| compound | system | theory | remark | transition level above valence band of amorphous InGaZnO4 (+1/0) [eV] | transition level above valence band of amorphous InGaZnO4 (0/-1) [eV] |
|---|---|---|---|---|---|
| V_GaH_2 near the interface of amorphous SiO2 on amorphous InGaZnO4 | in the amorphous InGaZnO4, 2.6 Å away from interface 1 | HSE06 hybrid DFT | one site in one model; a metastable level; the glass itself may hold the carrier; includes a wider rearrangement of the stack; this method missed its lab check | 2.44 | 0.19 |